{"formula": "S at the Σ5 [001] symmetric tilt grain boundary with (210) boundary plane in fcc Cu", "case": "1.17 solute atoms per nm²", "xc": "r²SCAN", "remark": "this method missed its lab check", "energy change on moving the solute from its most stable bulk Cu site to the most stable segregation site (negative if bound) [eV]": -1.16}